| formula | space group | system | theory | remark | result |
|---|---|---|---|---|---|
| B-Nb₂O₅ | - | carbon interstitial defect (Cᵢ) | DD-RSH-CAM | - | minimum C–O interatomic distance in charge state +4 1.26 Å; minimum C–O interatomic distance in charge state +3 1.26 Å; minimum C–O interatomic distance in charge state 0 1.19 Å |
| H2O adsorbed on fluorinated hexagonal La2O3(0001), with 15.0 F per nm² | - | intact molecule, surface coverage 0.83 nm^-2 | ωB97M-V//r²SCAN+rVV10 | not checked against measurements; one of several forms of this termination; the surface is metastable, as it has a lower form; a bond of the surface opens | binding energy to the surface (negative if bound) -0.79 eV |
| an adlayer of CH3C on Al/Co-terminated CoAl(110) | - | 0.91 nm² cell | rev-vdW-DF2 | a forced packing, past saturation | work function Φ at 9.9 nm⁻² 3.31 eV; mean net charge per adsorbate from Bader analysis, coverage 9.9 per nm² -0.92 e |
| otherwise clean germanium(001)-2×1 with one boron atom bonded to the first atom as its dimer partner | - | reaction Cl* + H* → HCl(g) (recombinative desorption) at neighbouring atoms of two dimers in one row (Ge-Cl and Ge-H), cell cross-section 2.56 nm² parallel to the surface | r²SCAN+rVV10 | - | zero-point vibrational energy correction to the barrier height -0.09 eV; ΔE_ZPE of the reaction, with the products at infinite separation -0.06 eV |
| amorphous In-Zn oxide (In:Zn = 1:3) | - | O atom (bonded to 2 In and 1 Zn; to 3 In and 1 Zn without the defect; 3.66 Å from the defect) at interstitial H (charge -1; as a hydroxyl; nearest metals Zn at 2.4 Å, Zn at 2.4 Å, In at 2.5 Å, In at 2.6 Å and Zn at 3.4 Å) | LAK on r²SCAN geometries | such values missed their lab check; a learned potential made the glass; it may ionize in a larger cell; metals trap two of the electrons, and in HSE06 such forms are almost never as stable as charge +1 | C_Q(¹⁷O) 5.01 MHz |
| amorphous Al₂O₃ surface with an OH density of 7.2 nm⁻² | - | inhibitor layer of methanesulfonic acid (bound by MeSO3H + OH* → CH3SO3* + H2O), cell footprint 1.11 nm² | ωB97M-V//r²SCAN+rVV10 | r2SCAN+rVV10 missed its lab check on layers' densities and losses; one patch of a glass that a learned potential made; the slab has a lower form | full-layer coverage, until sites run out or further molecules gain over 1.0 eV less than the first 3.6 molecules per nm² |
| Al6Re | Cmcm | Al-Re divacancy | DFT (PBEsol) | the same calculation in r2SCAN missed its lab check on diffusion in compounds; a lower path may exist; may depend on the cell's size | migration energy along a 3.56 eV; activation energy for diffusion along a (formation + migration), stoichiometric crystal at 300 °C 5.50 eV; migration barrier along the a axis relative to the lowest metastable state on the path 2.95 eV; migration energy along the b axis 3.56 eV; Qb (formation plus migration), stoichiometric composition at 300 °C 5.50 eV; b-direction migration barrier Em (reference: lowest metastable intermediate on the path) 2.95 eV |
| (001) AlCu surface | C2/m, No. 12 | outer planes as cut: AlCu/Al/Cu/Cu at depths of 0.0/0.1/1.3/1.4 Å, axes: 12.1 × 4.1 × 6.9 Å | rev-vdW-DF2 | not checked against measurements | γ_surf (at mid-range chemical potentials) 1.31 J/m2; γ_surf (Al-poor limit) 1.34 J/m2; γ_surf (Al-rich limit) 1.28 J/m2 |
| trimethylsilylated α-cristobalite SiO₂(101) (2.4 OSiMe3/nm², 2.4 OH/nm²) | - | C atom (in a molecule with no bond to the surface; bonded to 2 O and C) of intact adsorbed acetic acid, 0.61 nm⁻² coverage | PBEsol ΔSCF on r²SCAN+rVV10 geometries | its lab check passed, but had no case like this; one of several forms of this termination; at best metastable, as a reacted form is lower; less sure, as electrons probably drifted into a level that the hole pulls down | binding energy Eb of the carbon 1s level with respect to the vacuum level of the surface without adsorbates (calibrated to one measured line) 294.06 eV |
| amorphous In-Ga-Zn oxide (In:Ga:Zn = 1:3:2) | - | Zn atom (bonded to 4 O; to 5 O without the defect; 2.53 Å from the defect) at an O vacancy (charge 0; the missing O was bonded to 2 In, 1 Ga and 1 Zn; nearest metals In at 1.8 Å, In at 1.9 Å, Ga at 2.2 Å, Zn at 2.5 Å and Ga at 3.6 Å) | DFT (r2SCAN) | not checked against measurements; a learned potential made the glass; with the core hole its sign may differ | Zn 1s binding energy shift without final-state effects, relative to the Zn average in the defect-free film 0.25 eV; initial-state ΔBE(Zn 1s) vs. the same atom without the defect 0.31 eV |
| gas-phase reaction Al(CH3CH(CH3)O)(N(CH3)2)2 → AlH(N(CH3)2)2 + CH3C(CH3)O | - | - | PBE0-D3(BJ) | - | abs(ν_imag) at the TS 298 1/cm; C-H bond length in the transition state (breaking bond) 2.06 Å; Al-O bond length in the transition state (breaking bond) 1.923 Å; TS Al···H distance (bond formation) 1.66 Å |
| polar orthorhombic (Pca21) ZrO2 with Y on 6.25% of the cation sites, Gd on 6.25% of the cation sites and compensating vacancies on 3.12% of the O sites | - | stress-free, one quasi-random Zr28Y2Gd2O62 cell | DFT (PBEsol) | a more distorted form of the stress-free polar phase is lower | εr^S (static, mean) 27.3; εa at fixed strain (static, long axis) 21.8; static dielectric tensor component ε22 at constant strain 27.5; static dielectric constant along the polar c axis at fixed strain 32.7 |
| reaction Co(Me-amd)2(g) + 2/3 Si3H8(g) → CoSi2(s) + HMe-amd(g) + CH3NCNCH3(g) + 1/2 C2H4(g) + 8/3 H2(g) | - | HMe-amd: N,N'-dimethylacetamidine, Me-amd: N,N'-dimethylacetamidinate | optB88-vdW//rev-vdW-DF2 | this method missed its lab check, putting depositions too far uphill | ΔEel for the reaction -1.11 eV; reaction Gibbs energy at 200 °C with all gaseous species at partial pressures of 1 bar -3.16 eV; reaction Gibbs energy at 300 °C with all gaseous species at partial pressures of 1 bar -3.55 eV; reaction Gibbs energy at 400 °C with all gaseous species at partial pressures of 1 bar -3.94 eV |
| gaseous Ir(CO)3(NO) | - | name: tricarbonyl(nitrosyl)iridium | ωB97M-V//ωB97X-D3(BJ) | - | energy change on structural relaxation of the cation after vertical ionization -1.19 eV; change in anion energy upon geometry optimization from the neutral structure -1.01 eV |
| isolated neutral Rh–Tl diatomic system | - | lowest electronic state found, relative to the separated-atom limit | scalar-relativistic CCSD(T) | not checked against measurements; lacks spin-orbit coupling, which matters here | pair potential V(r) at r = 1.1 Å 194.0 eV; pair potential V(r) at r = 1.2 Å 126.7 eV; pair potential V(r) at r = 1.3 Å 82.62 eV; pair potential V(r) at r = 1.4 Å 53.53 eV; pair potential V(r) at r = 1.5 Å 34.08 eV; pair potential V(r) at r = 1.6 Å 21.17 eV |
| Y-substituted wurtzite AlN (16.7% of all cation sites) with substitution limited to every second c-plane cation layer | - | Al₄₀Y₈N₄₈ supercell, zero stress | DFT-LDA | - | longitudinal wave velocity along the c axis at constant electric displacement 9.21 km s⁻¹ |